Simulation summary

Crystal  Case  Method  Ge Bader charge q (ground state) [e]  Δq_Bader(Ge) relative to the pristine bulk [e]
germanium (Ge)  In_Ge, at the measured lattice, charge -1, atom: Ge with 3 Ge at 2.43 Å and 1 In at 2.55 Å, 2.6 Å from the defect  r²SCAN  -0.12  -0.12